DFT results

Co4IrNiAl2 (Cmmm, orthorhombic) by PBEsol+SOC => density of states within about 0.2 eV of the Fermi energy 1.032 states/eV per atom, maximum site-projected spin moment 0.598 Bohr magnetons, max. abs. orbital moment on a single atom 0.030 Bohr magnetons
HfNbSe2Te2 (C2/m, monoclinic) by SOGGA11 => density of states within about 0.2 eV of the Fermi energy 0.487 states/eV per atom
Ni4AuIn (C2/m), at 7.5 GPa by SCAN => density of states within about 0.2 eV of the Fermi energy 1.132 states/eV per atom
Ti3Sn (Pm-3m, cubic), +1.6% (001) biaxial strain, out-of-plane dimension fixed by DFT-HSE06 (remark: doubtful: the average over energy may be far from the value at the Fermi level itself, and can even change the other way) => density of states within about 0.2 eV of the Fermi energy 0.853 states/eV per atom